| crystal | space group | system | method | remark | result |
|---|---|---|---|---|---|
| monoclinic hafnium dioxide | P21/c | Nb on the Hf site next to a vacant Hf site (Nb_{Hf}–Va_{Hf}), lowest-energy structure taken separately for each charge | hybrid DFT (HSE06) | not checked against measurements | change in formation energy at a hydrostatic volume change of -1.5% (charge -3, Fermi level at the valence band top) 94 meV; change in formation energy at a hydrostatic volume change of +1.5% (charge -3, Fermi level at the valence band top) -71 meV; change in formation energy at -2% biaxial strain in the (001) plane (charge -3, Fermi level at the valence band top) 332 meV; change in formation energy at +2% biaxial strain in the (001) plane (charge -3, Fermi level at the valence band top) -371 meV; change in formation energy at -1% strain under uniaxial stress along [100] (charge -3, Fermi level at the valence band top) 145 meV; change in formation energy at +1% strain under uniaxial stress along [100] (charge -3, Fermi level at the valence band top) -154 meV |
| sapphire (aluminium oxide) | - | C on the Al site next to Zn on the Al site (C_{Al}–Zn_{Al}), lowest-energy structure taken separately for each charge | hybrid DFT (HSE06) | the supercell may bias an open shell's anisotropy; not checked against measurements | change in formation energy at a hydrostatic volume change of -1.5% (charge +1, Fermi level at the valence band top) 179 meV; change in formation energy at a hydrostatic volume change of +1.5% (charge +1, Fermi level at the valence band top) -188 meV; change in formation energy at -2% biaxial strain in the (001) plane (charge +1, Fermi level at the valence band top) 155 meV; change in formation energy at +2% biaxial strain in the (001) plane (charge +1, Fermi level at the valence band top) -66 meV; change in formation energy at -1% strain under uniaxial stress along [100] in the most favourable orientation (charge +1, Fermi level at the valence band top) 21 meV; change in formation energy at +1% strain under uniaxial stress along [100] in the most favourable orientation (charge +1, Fermi level at the valence band top) -21 meV |
| 4H-carborundum | P63mc | C antisite on the Si site next to vanadium on the Si site, lowest-energy structure taken separately for each charge | hybrid DFT (HSE06) | not checked against measurements | change in formation energy at a hydrostatic volume change of -1.5% (charge -1, Fermi level at the valence band top) -94 meV; change in formation energy at a hydrostatic volume change of +1.5% (charge -1, Fermi level at the valence band top) 88 meV; change in formation energy at -2% biaxial strain in the (001) plane (charge -1, Fermi level at the valence band top) -258 meV; change in formation energy at +2% biaxial strain in the (001) plane (charge -1, Fermi level at the valence band top) 10 meV; change in formation energy at -1% strain under uniaxial stress along [100] in the most favourable orientation (charge -1, Fermi level at the valence band top) -117 meV; change in formation energy at +1% strain under uniaxial stress along [100] in the most favourable orientation (charge -1, Fermi level at the valence band top) -40 meV |
| elemental silicon-I | - | substitutional Bi dopant next to interstitial Si (Bi_{Si}–Si_{i}), lowest-energy structure taken separately for each charge | hybrid DFT (HSE06) | - | change in formation energy at a hydrostatic volume change of -1.5% (charge 0) 242 meV; change in formation energy at a hydrostatic volume change of +1.5% (charge 0) -239 meV; change in formation energy at -2% biaxial strain in the (001) plane in the most favourable orientation (charge 0) -56 meV; change in formation energy at +2% biaxial strain in the (001) plane in the most favourable orientation (charge 0) -644 meV; change in formation energy at -1% strain under uniaxial stress along [110] in the most favourable orientation (charge 0) -14 meV; change in formation energy at +1% strain under uniaxial stress along [110] in the most favourable orientation (charge 0) -196 meV |
| hafnium zirconate | Pc | La on the Zr site next to a vacant O site (La_{Zr}–Va_{O}), alloy with ordered site occupancies, energetically preferred defect structure taken separately for each charge | hybrid DFT (HSE06) | not checked against measurements | change in formation energy at a hydrostatic volume change of -1.5% (charge +1, Fermi level at the valence band top) 162 meV; change in formation energy at a hydrostatic volume change of +1.5% (charge +1, Fermi level at the valence band top) -173 meV; change in formation energy at -2% biaxial strain in the (001) plane (charge +1, Fermi level at the valence band top) 207 meV; change in formation energy at +2% biaxial strain in the (001) plane (charge +1, Fermi level at the valence band top) -260 meV; change in formation energy at -1% strain under uniaxial stress along [100] (charge +1, Fermi level at the valence band top) 72 meV; change in formation energy at +1% strain under uniaxial stress along [100] (charge +1, Fermi level at the valence band top) -74 meV |
| CuAu-type InGaAs2 | - | Zn on the Ga site next to a vacant As site (Zn_{Ga}–Va_{As}), alloy with ordered site occupancies, energetically preferred defect structure taken separately for each charge | hybrid DFT (HSE06) | a charge isn't stable at this strain; not checked against measurements | change in formation energy at a hydrostatic volume change of -1.5% (charge +2, Fermi level at the valence band top) 141 meV; change in formation energy at -2% biaxial strain in the (001) plane (charge +2, Fermi level at the valence band top) 323 meV; change in formation energy at -1% strain under uniaxial stress along [100] of the tetragonal cell in the most favourable orientation (charge +2, Fermi level at the valence band top) 132 meV |
| zircon-type ZrSiO4 | - | P on the Si site next to a vacant Si site (P_{Si}–Va_{Si}), lowest-energy structure taken separately for each charge | hybrid DFT (HSE06) | not checked against measurements | change in formation energy at a hydrostatic volume change of -1.5% (charge -3, Fermi level at the valence band top) 222 meV; change in formation energy at a hydrostatic volume change of +1.5% (charge -3, Fermi level at the valence band top) -257 meV; change in formation energy at -2% biaxial strain in the (001) plane (charge -3, Fermi level at the valence band top) 273 meV; change in formation energy at +2% biaxial strain in the (001) plane (charge -3, Fermi level at the valence band top) -428 meV; change in formation energy at -1% strain under uniaxial stress along [100] in the most favourable orientation (charge -3, Fermi level at the valence band top) 71 meV; change in formation energy at +1% strain under uniaxial stress along [100] in the most favourable orientation (charge -3, Fermi level at the valence band top) -94 meV |
| β-trisilicon tetranitride | - | Hf on the Si site next to Mg on the Si site (Hf_{Si}–Mg_{Si}), lowest-energy structure taken separately for each charge | hybrid DFT (HSE06) | not checked against measurements | change in formation energy at a hydrostatic volume change of -1.5% (charge 0) 433 meV; change in formation energy at a hydrostatic volume change of +1.5% (charge 0) -438 meV; change in formation energy at -2% biaxial strain in the (001) plane (charge 0) 1131 meV; change in formation energy at +2% biaxial strain in the (001) plane (charge 0) -1308 meV; change in formation energy at -1% strain under uniaxial stress along [100] in the most favourable orientation (charge 0) 95 meV; change in formation energy at +1% strain under uniaxial stress along [100] in the most favourable orientation (charge 0) -317 meV |
| monoclinic ZrO2 | P21/c | Cl on O's site next to Nb on Zr's site, in its lowest form at each charge | hybrid DFT (HSE06) | the supercell may bias an open shell's anisotropy; not checked against measurements | change in formation energy at a hydrostatic volume change of -1.5% (charge +1, Fermi level at the valence band top) 16 meV; change in formation energy at a hydrostatic volume change of +1.5% (charge +1, Fermi level at the valence band top) -69 meV; change in formation energy at -2% biaxial strain in the (001) plane (charge +1, Fermi level at the valence band top) 353 meV; change in formation energy at +2% biaxial strain in the (001) plane (charge +1, Fermi level at the valence band top) -368 meV; change in formation energy at -1% strain under uniaxial stress along [100] (charge +1, Fermi level at the valence band top) -27 meV; change in formation energy at +1% strain under uniaxial stress along [100] (charge +1, Fermi level at the valence band top) 15 meV |
| zinc-blende GaAs | F-43m | N on As's site next to Sn on Ga's site, in its lowest form at each charge | hybrid DFT (HSE06) | - | change in formation energy at a hydrostatic volume change of -1.5% (charge -1, Fermi level at the valence band top) -75 meV; change in formation energy at a hydrostatic volume change of +1.5% (charge -1, Fermi level at the valence band top) 67 meV; change in formation energy at -2% biaxial strain in the (001) plane in the most favourable orientation (charge -1, Fermi level at the valence band top) -242 meV; change in formation energy at +2% biaxial strain in the (001) plane in the most favourable orientation (charge -1, Fermi level at the valence band top) -68 meV; change in formation energy at -1% strain under uniaxial stress along [110] in the most favourable orientation (charge -1, Fermi level at the valence band top) -145 meV; change in formation energy at +1% strain under uniaxial stress along [110] in the most favourable orientation (charge -1, Fermi level at the valence band top) -72 meV |
| rhombohedral perovskite lanthanum aluminum oxide | - | Ca on the La site (Ca_{La}), lowest-energy structure taken separately for each charge | hybrid DFT (HSE06) | rough, as the host's stress is far from linear; the supercell may bias an open shell's anisotropy; not checked against measurements | change in formation energy at a hydrostatic volume change of -1.5% (charge +1, Fermi level at the valence band top) -27 meV; change in formation energy at a hydrostatic volume change of +1.5% (charge +1, Fermi level at the valence band top) 21 meV; change in formation energy at +2% biaxial strain in the (001) plane (charge +1, Fermi level at the valence band top) -19 meV; change in formation energy at -1% strain under uniaxial stress along [100] in the most favourable orientation (charge +1, Fermi level at the valence band top) 81 meV |
| cubic diamond (carbon) | - | substitutional S dopant next to a H interstitial defect (S_{C}–H_{i}), lowest-energy structure taken separately for each charge | hybrid DFT (HSE06) | - | change in formation energy at a hydrostatic volume change of -1.5% (charge -1, Fermi level at the valence band top) 500 meV; change in formation energy at a hydrostatic volume change of +1.5% (charge -1, Fermi level at the valence band top) -491 meV; change in formation energy at -1% strain under uniaxial stress along [110] in the most favourable orientation (charge -1, Fermi level at the valence band top) 47 meV; change in formation energy at +1% strain under uniaxial stress along [110] in the most favourable orientation (charge -1, Fermi level at the valence band top) -667 meV |